Simulation summary

When MoPd2Zn (P4/mmm) is calculated with r2SCAN, the bulk elastic modulus is 197 GPa.
We ran r2SCAN on MoNi2Rh6 (#12) and found that its net spin moment is 0.2 Bohr magnetons per atom.
When Rb4Pa3UO12 (#229) is calculated with r2SCAN, the Rb 4p electron count per atom (filled states) is 5.9, the occupied Rb 4p band center relative to the valence band maximum is -10.66 eV, the Pa 6d electron count per atom (filled states) is 1.7, the occupied Pa 6d band center relative to the valence band maximum is -4.40 eV, the Pa 5f electron count per atom (filled states) is 1.5 and the occupied Pa 5f band center relative to the valence band maximum is -3.27 eV.
When TiNbRhIr (I-4m2) is calculated with r2SCAN, the size of the spin moment per titanium atom with spin-orbit interaction included is 0.29 μ_B and the size of the spin moment per niobium atom with spin-orbit interaction included is 0.18 μ_B.
We ran r2SCAN+rVV10 on Sr3Bi5 (Fdd2) and found that its ωp is 2.39 eV, its root-mean-square Fermi velocity is 3.87 ×10⁵ m/s, its electrical resistivity times electron MFP is 37.6 ×10⁻¹⁶ Ω m², its minimum plasma energy ħω_p is 1.76 eV, its maximum plasma frequency is 2.65 eV and its ρλ along the most favorable axis is 31.8 ×10⁻¹⁶ Ω m².
When CoGa2TiO6 (R3) is calculated with r2SCAN+U, the max. atomic-sphere spin moment ms is 2.57 μ_B.
When rhombohedral AgBiSe2 (#166) is calculated with r2SCAN, the linear pressure coefficient of Eg is -13.8 meV/GPa, the computed band-gap deformation potential dE_g/d ln V is 0.84 eV, the computed slope of the minimum direct gap vs. ln(V/V0) is 0.43 eV and the modulus of hydrostatic compression is 61.0 GPa.
When RbGeI3 (#19) is calculated with r2SCAN+rVV10, the NN Ge–I separation is 2.83 Å and the NN Rb–I separation is 3.70 Å.
When the 119Sn Mössbauer parameters of AgInSnSe4 (#74) is calculated with r2SCAN+rVV10, the isomeric shift of Sn referred to CaSnO3 or SnO2 is 1.48 mm/s, the Sn quadrupole splitting is 0.30 mm/s, the EFG Vzz (Sn) is -3.53 ×10²¹ V/m² and the EFG asymmetry parameter η at the Sn site is 0.42.
When SrMg2Au2In (#164) is calculated with r2SCAN, the bulk elastic modulus is 51 GPa.
When Y2InSi2 (P4/mbm) is calculated with r2SCAN, the Si 3p electron count per atom (filled states) is 2.9 and the barycentre of the filled part of the Si 3p band referenced to the Fermi energy is -3.30 eV.
When C4H6N2O7SSr (#2) is calculated with r2SCAN+rVV10, the energy above the convex hull is 139 meV atom⁻¹, the cohesive energy per atom is 4.84 eV atom⁻¹ and the mass per unit volume is 2.30 g cm⁻³.
When Cu2MnSiTe4 (#121) is calculated with r2SCAN+rVV10 shifted to the HSE06 gap, the refractive index in the long-wavelength limit is 3.05, the ε∞ is 9.29, the n(589 nm) is 3.72, the zero-frequency electronic birefringence Δn(0) is 0.105, the birefringence at 589 nm is 0.346 and the direct absorption onset at α = 1 μm⁻¹ is 1.55 eV.
We ran HSE06 on Ni3OF5 (P21) and found that its computed bandgap is 2.8 eV.
We ran r2SCAN on Ti3RhIr2 (Cmmm) and found that its bulk elastic modulus is 232 GPa.
We ran r2SCAN on WRh2Ir (Cmcm) and found that its ωp is 4.74 eV, its root-mean-square Fermi velocity is 4.27 ×10⁵ m/s, its electrical resistivity times electron MFP is 10.2 ×10⁻¹⁶ Ω m², its minimum plasma energy ħω_p is 4.17 eV, its maximum plasma frequency is 5.25 eV and its ρλ along the most favorable axis is 8.25 ×10⁻¹⁶ Ω m².